We ran r2SCAN on a copper-for-aluminum substitution (CuAl) in luzonite AlGa3As4 (ordered phase of the alloy) (remark: this charge state isn't settled) and found that its shortest Cu–As bond length, q = 0 is 2.35 Å and its Cu displacement from the ideal lattice site, charge state 0 is 0.08 Å. We ran HSE06 on a copper-for-aluminum substitution (CuAl) in Al8SbAs7 in F-43m (ordered alloy, 16e Wyckoff site, mixed As3Sb1 coordination shell, average bond length 2.49 Å) (remark: this charge state isn't settled) and found that its shortest Cu–As bond length, q = -2 is 2.38 Å and its Cu displacement from the ideal lattice site, charge state -2 is 0.12 Å.